compound & case & method & ⁷³Ge quadrupolar coupling constant [MHz] & spin-up minus spin-down electron count in the atom's Voronoi cell [electrons] \\
\hline
rutile GeO2 & point defect Tc(Ge), charge 0, spin 3/2, about D2h symmetry, nucleus: Ge with 6 O at 1.86 to 1.91 Å, 3.46 Å from the atom with the most spin, mean of 4 alike & r2SCAN on HSE06 geometries & 19.0 & 0.004 \\